DFT results

Sn2Pb6Se5S3 [Pm] / DFT (PBEsol) / crystallographic density D_x: 7.624 g/cm³ / avg. NN distance r_NN: 2.937 Å / a: 8.448 Å / lattice parameter b: 4.223 Å / length of lattice vector c: 12.04 Å / lattice parameter β (conventional cell): 90.00 °
HfSc3N4 [Pm-3m] / DFT (PBE) / crystallographic density D_x: 6.676 g/cm³ / avg. NN distance r_NN: 2.256 Å / a: 4.512 Å / mean interatomic distance between hafnium and its 6 nearest neighbouring atoms: 2.256 Å / mean interatomic distance between scandium and its 6 nearest neighbouring atoms: 2.256 Å
Cd4 S3 Se1 [No. 215] / DFT (r2SCAN) / crystallographic density D_x: 4.934 g/cm³ / avg. NN distance r_NN: 2.565 Å / a: 5.947 Å / mean interatomic distance between sulfur and its 4 nearest neighbouring atoms: 2.555 Å / mean interatomic distance between selenium and its 4 nearest neighbouring atoms: 2.636 Å
Ga1 N4 Sc3 [No. 6] / DFT (PBE) / crystallographic density D_x: 4.152 g/cm³ / avg. NN distance r_NN: 2.077 Å / a: 4.536 Å / lattice parameter b: 3.617 Å / length of lattice vector c: 6.354 Å / lattice parameter β (conventional cell): 90.02 °
Al2 In2 S3 Se1 [No. 6] / DFT (PBEsol) / crystallographic density D_x: 4.295 g/cm³ / avg. NN distance r_NN: 2.439 Å / a: 4.540 Å / lattice parameter b: 3.799 Å / length of lattice vector c: 10.29 Å / lattice parameter β (conventional cell): 90.47 °
ScAlGa2O6 [R3] / DFT (PBEsol) / crystallographic density D_x: 5.149 g/cm³ / avg. NN distance r_NN: 1.926 Å / a: 5.025 Å / length of lattice vector c: 13.60 Å / mean interatomic distance between aluminum and its 6 nearest neighbouring atoms: 1.928 Å / mean interatomic distance between scandium and its 6 nearest neighbouring atoms: 2.105 Å
B8 Co1 Fe6 Ni1 [No. 6] / DFT (PBEsol) / crystallographic density D_x: 7.269 g/cm³ / avg. NN distance r_NN: 1.949 Å / a: 3.940 Å / lattice parameter b: 2.952 Å / length of lattice vector c: 10.59 Å / lattice parameter β (conventional cell): 90.45 °
Cd8 Hg3 S2 Se10 Zn1 [No. 1] / DFT (r2SCAN) / crystallographic density D_x: 6.010 g/cm³ / avg. NN distance r_NN: 2.581 Å / a: 8.216 Å / lattice parameter b: 8.578 Å / length of lattice vector c: 11.06 Å / mean interatomic distance between mercury and its 4 nearest neighbouring atoms: 2.669 Å
Al3 Rh1 Ru2 [No. 164] / DFT (PBE) / crystallographic density D_x: 7.911 g/cm³ / avg. NN distance r_NN: 2.595 Å / a: 4.244 Å / length of lattice vector c: 5.195 Å / mean interatomic distance between ruthenium and its 8 nearest neighbouring atoms: 2.597 Å / mean interatomic distance between rhodium and its 8 nearest neighbouring atoms: 2.601 Å
In3Al2GaSb6 [C2] / DFT (PBEsol) / crystallographic density D_x: 5.229 g/cm³ / avg. NN distance r_NN: 2.709 Å / a: 14.18 Å / lattice parameter b: 6.317 Å / length of lattice vector c: 8.969 Å / lattice parameter β (conventional cell): 108.6 °
Pt6TaGeSi [P-6] / DFT (PBEsol) / crystallographic density D_x: 17.38 g/cm³ / avg. NN distance r_NN: 2.511 Å / a: 6.945 Å / length of lattice vector c: 3.322 Å / mean interatomic distance between germanium and its 3 nearest neighbouring atoms: 2.613 Å / mean interatomic distance between tantalum and its 3 nearest neighbouring atoms: 2.565 Å
Ge2 N8 Si3 Zr1 [No. 6] / DFT (PBE) / crystallographic density D_x: 4.140 g/cm³ / avg. NN distance r_NN: 1.790 Å / a: 8.012 Å / lattice parameter b: 3.065 Å / length of lattice vector c: 8.049 Å / lattice parameter β (conventional cell): 118.6 °
Br1 Cl1 Cu2 [No. 8] / DFT (PBE) / crystallographic density D_x: 4.646 g/cm³ / avg. NN distance r_NN: 2.374 Å / a: 6.813 Å / lattice parameter b: 11.77 Å / length of lattice vector c: 6.482 Å / lattice parameter β (conventional cell): 90.01 °
InGa2Al3PN5 [Cm] / DFT (PBEsol) / crystallographic density D_x: 4.647 g/cm³ / avg. NN distance r_NN: 1.973 Å / a: 17.34 Å / lattice parameter b: 3.306 Å / length of lattice vector c: 5.749 Å / lattice parameter β (conventional cell): 108.9 °
Al8 Co3 Cu3 Ni2 [No. 25] / DFT (PBEsol) / crystallographic density D_x: 6.073 g/cm³ / avg. NN distance r_NN: 2.469 Å / a: 2.858 Å / lattice parameter b: 5.809 Å / length of lattice vector c: 11.54 Å / mean interatomic distance between nickel and its 14 nearest neighbouring atoms: 2.651 Å
C1 Si9 Sn2 [No. 143] / DFT (PBE) / crystallographic density D_x: 3.437 g/cm³ / avg. NN distance r_NN: 2.225 Å / a: 6.659 Å / length of lattice vector c: 6.318 Å / mean interatomic distance between tin and its 4 nearest neighbouring atoms: 2.654 Å / mean interatomic distance between carbon and its 4 nearest neighbouring atoms: 1.962 Å
Ag1 Br2 Cl3 Li2 Na2 [No. 44] / DFT (PBEsol) / crystallographic density D_x: 3.443 g/cm³ / avg. NN distance r_NN: 2.683 Å / a: 3.880 Å / lattice parameter b: 5.563 Å / length of lattice vector c: 19.39 Å / mean interatomic distance between sodium and its 6 nearest neighbouring atoms: 2.806 Å
Ge1 Sb4 Sn1 Te8 [No. 8] / PBE+D3(BJ) / crystallographic density D_x: 6.497 g/cm³ / avg. NN distance r_NN: 2.982 Å / a: 27.39 Å / lattice parameter b: 4.285 Å / length of lattice vector c: 7.432 Å / lattice parameter β (conventional cell): 95.29 °
N10 Nb5 Ta1 [No. 8] / DFT (PBEsol) / crystallographic density D_x: 6.446 g/cm³ / avg. NN distance r_NN: 1.987 Å / a: 10.23 Å / lattice parameter b: 3.869 Å / length of lattice vector c: 10.23 Å / lattice parameter β (conventional cell): 90.07 °
O4 Si1 Sn1 [No. 47] / DFT (PBEsol) / crystallographic density D_x: 5.750 g/cm³ / avg. NN distance r_NN: 1.879 Å / a: 2.955 Å / lattice parameter b: 6.364 Å / length of lattice vector c: 6.474 Å / mean interatomic distance between silicon and its 6 nearest neighbouring atoms: 1.888 Å
Pb3 S4 Sn1 [No. 221] / DFT (PBE) / crystallographic density D_x: 6.763 g/cm³ / avg. NN distance r_NN: 2.987 Å / a: 5.974 Å / mean interatomic distance between lead and its 6 nearest neighbouring atoms: 2.987 Å / mean interatomic distance between tin and its 6 nearest neighbouring atoms: 2.987 Å
Al3 Si1 [No. 194] / DFT (PBE) / crystallographic density D_x: 2.814 g/cm³ / avg. NN distance r_NN: 2.796 Å / a: 5.629 Å / length of lattice vector c: 4.689 Å / mean interatomic distance between silicon and its 12 nearest neighbouring atoms: 2.829 Å
FePdSn3Pb [C2] / DFT (PBEsol) / crystallographic density D_x: 9.991 g/cm³ / avg. NN distance r_NN: 2.802 Å / a: 5.619 Å / lattice parameter b: 9.182 Å / length of lattice vector c: 5.442 Å / lattice parameter β (conventional cell): 120.8 °
Li3PSe3S [Cm] / DFT (LDA) / crystallographic density D_x: 3.237 g/cm³ / avg. NN distance r_NN: 2.231 Å / a: 8.099 Å / lattice parameter b: 8.143 Å / length of lattice vector c: 6.382 Å / lattice parameter β (conventional cell): 128.6 °